Calculated properties

amorphous In-Ga-Zn oxide (In:Ga:Zn = 1:4:1), O atom (bonded to 1 In and 2 Ga; 3.22 Å from the defect) at an O vacancy (charge +2; the missing O was bonded to 3 In and 1 Ga; nearest metals In at 2.4 Å, In at 2.5 Å, In at 2.5 Å, Ga at 2.5 Å and Ga at 3.2 Å) by HSE06 on r²SCAN geometries (remark: such values missed their lab check; a learned potential made the glass; includes a lasting rearrangement of the glass) -> quadrupole coupling C_Q of ¹⁷O 6.70 MHz
amorphous InGaO_x (In/Ga = 1/5), O atom (bonded to 2 In and 1 Ga; 3.54 Å from the defect) at an O vacancy holding two H (charge +2; as one H on metal and a hydroxyl; the missing O was bonded to 1 In and 2 Ga; nearest metals Ga at 1.8 Å, Ga at 1.9 Å, In at 2.5 Å, Ga at 3.2 Å and Ga at 3.6 Å) by r²SCAN (remark: such values missed their lab check; a learned potential made the glass) -> quadrupole coupling C_Q of ¹⁷O 6.06 MHz, field-gradient asymmetry η 0.26
amorphous InGaO_x (In/Ga = 1/2), O atom (bonded to 1 In and 2 Ga; 3.23 Å from the defect) at interstitial H (charge -1; as H on metal; nearest metals Ga at 1.7 Å, In at 1.9 Å, In at 2.4 Å, Ga at 2.9 Å and Ga at 3.4 Å) by HSE06 on r²SCAN geometries (remark: such values missed their lab check; a learned potential made the glass; usually not the lowest form at this charge) -> quadrupole coupling C_Q of ¹⁷O 5.55 MHz
a-In–Ga–Zn–O with cation ratio In:Ga:Zn = 2:1:3, O atom (bonded to 1 In, 1 Ga and 2 Zn at 1.86 to 2.25 Å), quenched sample no. 6, free of defects by r²SCAN with semicore states (remark: such values missed their lab check; a learned potential made the glass) -> quadrupole coupling C_Q of ¹⁷O -2.55 MHz
amorphous InZnO_x (In/Zn = 2/1), O atom (bonded to 2 In and 1 Zn; 3.43 Å from the defect) at an O vacancy holding one H (charge -1; as H on metal; the missing O was bonded to 3 In and 1 Zn; nearest metals In at 1.8 Å, In at 2.3 Å, Zn at 2.7 Å, In at 3.7 Å and In at 3.8 Å) by LAK on r²SCAN geometries (remark: such values missed their lab check; a learned potential made the glass; it may ionize in a larger cell; metals trap two of the electrons, and in HSE06 such forms are almost never as stable as charge +1) -> quadrupole coupling C_Q of ¹⁷O 4.56 MHz
amorphous In-Ga oxide (In:Ga = 2:1), O atom (bonded to 3 In and 1 Ga; 2.77 Å from the defect) at an O vacancy holding one H (charge -1; as H on metal; the missing O was bonded to 1 In and 2 Ga; nearest metals Ga at 1.8 Å, Ga at 2.0 Å, In at 2.4 Å, Ga at 2.8 Å and In at 3.1 Å) by LAK on r²SCAN geometries (remark: such values missed their lab check; a learned potential made the glass; it may ionize in a larger cell; metals trap two of the electrons, and in HSE06 such forms are almost never as stable as charge +1) -> quadrupole coupling C_Q of ¹⁷O 2.54 MHz
a-In–Ga–Zn–O with cation ratio In:Ga:Zn = 4:1:1, O atom (bonded to 3 In; 3.47 Å from the defect) at interstitial H (charge +1; as a hydroxyl; nearest metals Zn at 2.5 Å, In at 2.6 Å, In at 2.6 Å, In at 3.3 Å and Zn at 3.4 Å) by LAK on r²SCAN geometries (remark: such values missed their lab check; a learned potential made the glass) -> quadrupole coupling C_Q of ¹⁷O 4.88 MHz
In2O3 in the amorphous phase, O atom (bonded to 4 In at 2.11 to 2.26 Å) (the higher in coupling of 2 such), quenched sample no. 6, free of defects by LAK on r²SCAN geometries (remark: such values missed their lab check; a learned potential made the glass) -> quadrupole coupling C_Q of ¹⁷O -0.98 MHz
a-In–Ga–Zn–O with cation ratio In:Ga:Zn = 1:2:1, O atom (bonded to 2 In, 1 Ga and 1 Zn at 1.86 to 2.38 Å), quenched sample no. 6, free of defects by r²SCAN with semicore states (remark: such values missed their lab check; a learned potential made the glass) -> quadrupole coupling C_Q of ¹⁷O -3.56 MHz
a-In–Ga–Zn–O with cation ratio In:Ga:Zn = 2:3:1, O atom (bonded to 1 In, 1 Ga and 1 Zn; 3.74 Å from the defect) at interstitial H (charge +1; as a hydroxyl; nearest metals Zn at 2.3 Å, Zn at 2.4 Å, Ga at 2.4 Å, Ga at 2.5 Å and In at 3.0 Å) by HSE06 on r²SCAN geometries (remark: such values missed their lab check; a learned potential made the glass) -> quadrupole coupling C_Q of ¹⁷O 5.57 MHz
amorphous GaZnO_x (Ga/Zn = 2/1), O atom (bonded to 2 Ga and 1 Zn at 1.82 to 1.97 Å), quenched sample no. 5, free of defects by LAK on r²SCAN geometries (remark: such values missed their lab check; a learned potential made the glass) -> quadrupole coupling C_Q of ¹⁷O 3.53 MHz
a-In–Ga–Zn–O with cation ratio In:Ga:Zn = 5:1:6, O atom (bonded to 1 In and 3 Zn at 1.96 to 2.13 Å), quenched sample no. 6, free of defects by r²SCAN with semicore states (remark: such values missed their lab check; a learned potential made the glass) -> quadrupole coupling C_Q of ¹⁷O 2.49 MHz
amorphous In-Ga oxide (In:Ga = 3:1), O atom (bonded to 3 In at 2.00 to 2.13 Å), defect-free, quenched sample 6 by LAK on r²SCAN geometries (remark: such values missed their lab check; a learned potential made the glass) -> quadrupole coupling C_Q of ¹⁷O 4.41 MHz
amorphous GaZnO_x (Ga/Zn = 1/2), O atom (bonded to 1 Ga and 2 Zn at 1.83 to 2.00 Å), quenched sample no. 7, free of defects by LAK on r²SCAN geometries (remark: such values missed their lab check; a learned potential made the glass) -> quadrupole coupling C_Q of ¹⁷O 3.00 MHz
amorphous InZnO_x (In/Zn = 1/2), O atom (bonded to 2 In and 2 Zn; 3.42 Å from the defect) at an O vacancy holding two H (charge 0; as two H on metals; the missing O was bonded to 2 In and 1 Zn; nearest metals Zn at 1.8 Å, In at 1.9 Å, In at 2.4 Å, In at 3.1 Å and Zn at 3.6 Å) by LAK on r²SCAN geometries (remark: such values missed their lab check; a learned potential made the glass) -> quadrupole coupling C_Q of ¹⁷O 1.32 MHz
amorphous In-Zn oxide (In:Zn = 1:3), O atom (bonded to 4 Zn; 3.06 Å from the defect) at interstitial H (charge -1; as H on metal; nearest metals Zn at 1.6 Å, In at 1.9 Å, Zn at 2.4 Å, Zn at 3.1 Å and Zn at 3.4 Å) by HSE06 on r²SCAN geometries (remark: such values missed their lab check; a learned potential made the glass; usually not the lowest form at this charge) -> quadrupole coupling C_Q of ¹⁷O 1.32 MHz
a-In–Ga–Zn–O with cation ratio In:Ga:Zn = 3:1:1, O atom (bonded to 2 In and 1 Zn; 2.71 Å from the defect) at an O vacancy holding one H (charge -1; as H on metal; the missing O was bonded to 2 In and 2 Zn; nearest metals Zn at 1.9 Å, In at 2.2 Å, In at 2.3 Å, Zn at 2.3 Å and Zn at 3.0 Å) by LAK on r²SCAN geometries (remark: such values missed their lab check; a learned potential made the glass; it may ionize in a larger cell; metals trap two of the electrons, and in HSE06 such forms are almost never as stable as charge +1) -> quadrupole coupling C_Q of ¹⁷O -2.74 MHz
amorphous InZnO_x (In/Zn = 1/5), O atom (bonded to 4 Zn; 3.18 Å from the defect) at an O vacancy (charge 0; the missing O was bonded to 4 Zn; nearest metals Zn at 1.6 Å, Zn at 1.7 Å, Zn at 1.8 Å, Zn at 2.0 Å and Zn at 3.4 Å) by LAK on r²SCAN geometries (remark: such values missed their lab check; a learned potential made the glass) -> quadrupole coupling C_Q of ¹⁷O -1.71 MHz
a-In–Ga–Zn–O with cation ratio In:Ga:Zn = 2:1:1, O atom (bonded to 2 In and 1 Ga; 2.59 Å from the defect) at two interstitial H from a split H2 (charge 0; as one H on metal and a hydroxyl; the metals nearest to either H are In at 1.7 Å, Zn at 2.5 Å, Ga at 2.6 Å, In at 2.6 Å and Ga at 3.0 Å) by r²SCAN (remark: such values missed their lab check; a learned potential made the glass; the structure isn't a minimum in HSE06) -> quadrupole coupling C_Q of ¹⁷O 4.26 MHz, field-gradient asymmetry η 0.72
amorphous GaZnO_x (Ga/Zn = 5/1), O atom (bonded to 2 Ga and 1 Zn at 1.88 to 2.01 Å), quenched sample no. 3, free of defects by LAK on r²SCAN geometries (remark: such values missed their lab check; a learned potential made the glass; the sign means little, as η is near 1) -> quadrupole coupling C_Q of ¹⁷O -3.20 MHz
a-In–Ga–Zn–O with cation ratio In:Ga:Zn = 1:3:6, O atom (bonded to 1 In, 1 Ga and 1 Zn; to 1 In, 1 Ga and 2 Zn without the defect; 2.28 Å from the defect) at an O vacancy holding one H (charge +1; as H on metal; the missing O was bonded to 1 In, 1 Ga and 2 Zn; nearest metals Zn at 1.9 Å, Zn at 2.0 Å, Ga at 2.4 Å, In at 2.4 Å and Zn at 2.9 Å) by HSE06 on r²SCAN geometries (remark: such values missed their lab check; a learned potential made the glass) -> quadrupole coupling C_Q of ¹⁷O 5.36 MHz
a-In–Ga–Zn–O with cation ratio In:Ga:Zn = 10:1:1, O atom (bonded to 2 In and 1 Ga; 3.57 Å from the defect) at interstitial H (charge +1; as a hydroxyl; nearest metals In at 2.8 Å, Zn at 2.8 Å, In at 2.9 Å, Ga at 3.4 Å and In at 3.7 Å) by LAK on r²SCAN geometries (remark: such values missed their lab check; a learned potential made the glass; includes a lasting rearrangement of the glass) -> quadrupole coupling C_Q of ¹⁷O 5.09 MHz
amorphous GaZnO_x (Ga/Zn = 1/5), O atom (bonded to 3 Zn; 3.91 Å from the defect) at interstitial H (charge -1; as a hydroxyl; nearest metals Zn at 2.4 Å, Zn at 2.5 Å, Zn at 2.5 Å, Zn at 2.8 Å and Zn at 3.1 Å) by r²SCAN (remark: such values missed their lab check; a learned potential made the glass; it may ionize in a larger cell; metals trap two of the electrons, and in HSE06 such forms are almost never as stable as charge +1) -> quadrupole coupling C_Q of ¹⁷O 4.60 MHz, field-gradient asymmetry η 0.39
a-In–Ga–Zn–O with cation ratio In:Ga:Zn = 2:1:2, O atom (bonded to 1 In and 2 Zn; to 2 In and 1 Zn without the defect; 3.25 Å from the defect) at an O vacancy with one H 3.2 Å away (charge -1; as H on metal; the missing O was bonded to 1 In, 1 Ga and 2 Zn; the metals nearest to the vacant site are Ga at 1.5 Å, In at 1.9 Å, Zn at 2.2 Å, In at 3.0 Å and In at 3.6 Å) by HSE06 on r²SCAN geometries (remark: such values missed their lab check; a learned potential made the glass; metals trap two of the electrons, and in HSE06 such forms are almost never as stable as charge +1) -> quadrupole coupling C_Q of ¹⁷O -2.58 MHz